| compound | space group | system | functional | result |
|---|---|---|---|---|
| intermetallic Ni2AuSn4 (11-20) | R-3m | 8.4-Å-thick slab | DFT-r2SCAN | density of states within about 0.2 eV of the Fermi level 0.588 states/eV per atom |
| lithium barium aluminum fluoride LiBaAlF6 | P312 | neutral interstitial Ne, 27-atom host supercell | DFT-HSE06 | theoretical widest gap near the Fermi level 9.395 eV; theoretical gap between filled and empty levels 9.395 eV |
| Hf3ZnO | Cmcm | - | DFT-r2SCAN | density of states within about 0.4 eV of the Fermi level 0.543 states/eV per atom; shear modulus (Hill average) 90.56 GPa; Young's modulus (Hill average) 228.8 GPa; Poisson's ratio (Hill average) 0.263; longitudinal speed of sound in a polycrystal 4.715 km/s; transverse speed of sound in a polycrystal 2.674 km/s |
| rutile germanium dioxide | P4_2/mnm | Mo replacing Ge, 1 out of 8 | mBEEF | net spin moment of the cell 2 μB; largest spin moment on one atom 1.694 μB |